Computed values

dissociation of adsorbed N2O into NO* and N* on Ru(0001) bearing 1.3 1,5-cyclooctadiene per nm², 1.59 nm² cell, cod: 1,5-cyclooctadiene / r2SCAN+rVV10//rev-vdW-DF2 (remark: the same calculation in rev-vdW-DF2 missed its lab check on clean surfaces' barriers; the clean surface's value is doubtful; the clean surface's cell may differ in width) / ΔETS relative to the clean surface (gas-phase reference for both) -0.12 eV
surface reaction (CH3)2NNH2(ad) → CH3N(CH2)NH2(ad) + H(ad) on ethylbenzene-modified Mo(110) (1.7 molecules nm⁻²), 1.75 nm² cell, PhEt: ethylbenzene / optB88-vdW//rev-vdW-DF2 (remark: the same calculation in rev-vdW-DF2 missed its lab check on clean surfaces' barriers; the search may have missed a lower arrangement of the layer; the clean surface's cell may differ in width) / ΔETS relative to the clean surface (gas-phase reference for both) 0.28 eV
the reaction CH3OH* → CH2OH* + H* on Ir(111) precovered with 2.5 Me-amd per nm², 1.61 nm² cell, Me-amd: N,N'-dimethylacetamidinate / r2SCAN+rVV10//rev-vdW-DF2 (remark: the same calculation in rev-vdW-DF2 missed its lab check on clean surfaces' barriers; it binds differently on the clean surface; the clean surface's cell may differ in width) / ΔETS relative to the clean surface (gas-phase reference for both) 0.11 eV
the reaction RhCl3* → RhCl2* + Cl* on Rh(111) precovered with 11.9 H per nm², 1.01 nm² cell / optB88-vdW//rev-vdW-DF2 (remark: the same calculation in rev-vdW-DF2 missed its lab check on clean surfaces' barriers; the clean surface's value is doubtful) / ΔETS relative to the clean surface (gas-phase reference for both) 1.03 eV